Simulation summary

MoLi2OF5 (Cm)
functional: r2SCAN meta-GGA
a-axis length: 4.894 angstrom
cell length b: 8.583 angstrom
c: 4.518 angstrom

LaCrP2O8 (P-3)
functional: r2SCAN meta-GGA
a-axis length: 4.887 angstrom
c: 6.905 angstrom

FeLa2LiO6 (R-3), Ba incorporated on the La sublattice (Ba_La), 1 in 8
functional: r2SCAN meta-GGA
remark: not the ground state
a-axis length: 5.458 angstrom
c: 13.17 angstrom
average distance from the impurity site to the 9 nearest atoms: 2.749 angstrom
per-atom volume change ΔV/V0: 1.011 %

SnAuZr6 (Pm-3)
functional: r2SCAN meta-GGA
a-axis length: 5.563 angstrom

Y2Cr2C3 (C2/m)
functional: r2SCAN meta-GGA
a-axis length: 10.38 angstrom
cell length b: 3.377 angstrom
c: 5.546 angstrom
D_calc: 5.635 g/cc
average nearest-neighbor distance: 2.071 angstrom
β (conventional cell): 105.6 deg

Ga3Pd2Ca (P6/mmm), Zn incorporated on the Ga sublattice (Zn_Ga), 1 in 18
functional: r2SCAN meta-GGA
a-axis length: 5.377 angstrom
c: 4.226 angstrom
average distance from the impurity site to the 8 nearest atoms: 2.648 angstrom
per-atom volume change ΔV/V0: -0.127 %

Pt2YMg, (110)-cut slab, about 7 Å thick
functional: DFT (PBEsol)
a-axis length: 4.899 angstrom
cell length b: 6.049 angstrom
average nearest-neighbor distance: 2.754 angstrom
distance between the outermost atomic planes: 5.077 angstrom

ZnHg2MgS4 (P3m1), Cd incorporated on the Hg sublattice (Cd_Hg) (site 2 of 2), 12.5% Cd
functional: HSE06 hybrid DFT
a-axis length: 4.053 angstrom
c: 13.26 angstrom
average distance from the impurity site to the 4 nearest atoms: 2.524 angstrom
per-atom volume change ΔV/V0: -0.125 %